We ran DFT-PBEsol on the point defect Zn_{In}^{×} (site 2 of 2) in ZnInBr3 (P1) (30-atom simulation cell) (remark: doubtful: differences from other cells or methods may come from unequal k-meshes, smearings or other settings) and found that its max. atomic spin moment ms is 0.368 μB.

We ran DFT (r2SCAN) on OsPuB4(010) surface (Cmmm) (4.7 Å slab) (remark: not the ground state) and found that its magnetic moment is 0.64 Bohr magnetons per atom.

When NbZr3N3(010) surface (Cmcm) (9.0 Å slab) is calculated with DFT (r2SCAN), the mean density of states in a window of roughly ±0.2 eV centred on EF is 0.512 states/eV per atom.

We ran DFT (LDA) on Ti3Se(010) surface (Cmcm) (9.4 Å slab) and found that its vacuum work function is 4.10 eV.

When AuNi4 (C2/m) is calculated with DFT-PBEsol (remark: doubtful: it relaxed to a cell whose proportions differ from the given one's by over 8%), the mean density of states in a window of roughly ±0.4 eV centred on EF is 1.496 states/eV per atom, the spin polarization around the Fermi energy is -61.17 %, the VRH shear modulus G is 73.61 GPa, the VRH-averaged elastic modulus E is 197.8 GPa, the max. atomic spin moment ms is 0.656 μB and the Poisson's ratio from the Hill-averaged bulk and shear moduli is 0.343.

We ran DFT-PBEsol on Sc5Si3 (P63/mcm) and found that its cell length a is 7.831 angstrom and its c-axis length is 5.754 angstrom. As measured, it has a = 7.861, c = 5.812 Å (Mn5Si3 type).

We ran PET-MAD-S 1.6 (machine-learned potential) on Ba4Ru4AsP3F4 (I4mm) and found that its VRH shear modulus G is 40.88 GPa, its VRH-averaged elastic modulus E is 103.0 GPa, its highest zone-center phonon frequency of the computed cell is 366.3 cm-1, its mixing energy relative to BaRuPF and BaRuAsF in the P4/nmm structure is -1.972 meV/atom, its Poisson's ratio from the Hill-averaged bulk and shear moduli is 0.260 and its aggregate compressional wave velocity VP is 4.483 km/s.

When Cd substituting for Ca (14-fold site) in Ca5MgGa2 (Fmmm) (1 in 20) is calculated with DFT-PBEsol, the substitution energy E_sub is 0.02 eV.

When a (101) film of LaPd4In2 (about 9 Å thick (on the ordered crystal's own axes), with Ga for the outermost In) is calculated with hybrid DFT (HSE06), the mean density of states in a window of roughly ±0.2 eV centred on EF is 0.333 states/eV per atom.

When Cd2Cs2SPo2(010) surface (C2/m) (11.8 Å slab) is calculated with BLYP, the ionisation energy is 3.92 eV.

When TiZr2N2(100) surface (C2/m) (9.2 Å slab) is calculated with r2SCAN+D3(BJ), the mean density of states in a window of roughly ±0.2 eV centred on EF is 0.801 states/eV per atom.

We ran DFT (r2SCAN) on Cu4Sc2Lu2O4SeS3 (I4mm) and found that its V/N is 14.5 Å³/atom.

When the point defect Ti_{Hf} in Cr4ZrHf (F-43m) (on 1 of 4 sublattice sites) is calculated with rMS-RPBEl, the mean density of states in a window of roughly ±0.4 eV centred on EF is 0.785 states/eV per atom.

We ran hybrid DFT (HSE06) on Y2Ge3 (Immm) and found that its mean density of states in a window of roughly ±0.4 eV centred on EF is 0.284 states/eV per atom.

When Pt5Co3 (P4/mmm) is calculated with DFT-PBEsol, the B0 is 261 GPa.

When the (10-10) surface of Mn2AlO6 (P-31m) (16.3 Å film) is calculated with PBEsol+DMFT, the largest long-lived d-shell local moment in the paramagnetic state is 2.841 μB and the highest instantaneous on-site magnetic moment of the d electrons is 3.072 μB.